{"formula": "monoclinic ZnSnAsSb", "sg": "Cc", "case": "(010) face, 4.3-Å-thick slab", "xc": "r2SCAN+SOC", "remark": "doubtful: it includes the strain energy of another functional's geometry", "E_surf [J m-2]": 0.5}
{"formula": "tetragonal Zr₂Sn", "sg": "P4/nmm", "case": "(100) face, 10.2-Å-thick slab", "xc": "MACE-MPA-0 (machine-learned potential)", "E_surf [J m-2]": 1.4}
{"formula": "Y2RhPd", "sg": "Fm-3m", "case": "(110) surface, 4.8 Å film", "xc": "r2SCAN", "E_surf [J m-2]": 1.1}
{"formula": "tetragonal CeZn₂Al₂", "sg": "I4/mmm", "case": "(100) face, 4.2-Å-thick slab", "xc": "r2SCAN", "remark": "doubtful", "E_surf [J m-2]": 1.3}